First-principles data

crystal; space group; system; functional; remark; result
CdCo₂AsP; I4mm, #107; -; HISS; -; "density of states within about 0.2 eV of the Fermi level 0.210 states/eV per atom; spin polarisation near the Fermi level 27.79 %; largest spin moment on one atom 0.939 μB"
TiO; P6̄2m, #189; (0001) plane strained biaxially by -0.75%; GGA-PBEsol; doubtful: the average over energy may be far from the value at the Fermi level itself, and can even change the other way; density of states within about 0.2 eV of the Fermi level 0.156 states/eV per atom
AlInN2; P21/m; -; rev-vdW-DF2; -; volume 16 Å³/atom
Pr₂Zr₂O₅S₂; I4/mmm, #139; (001) plane strained biaxially by +1.5%; PET-OMat-S (machine-learned potential); -; "energy relative to the unstrained cell 4.777 meV/atom; mean in-plane stress, positive in tension 2.823 GPa"